diffusion of the O vacancy along the Σ5 (310)[001] symmetric tilt grain boundary in rock-salt MgO, charge 0 by r2SCAN (remark: this method missed its lab check; not relaxed in its magnetic state) → segregation energy from the same defect in bulk MgO (negative if bound) -0.67 eV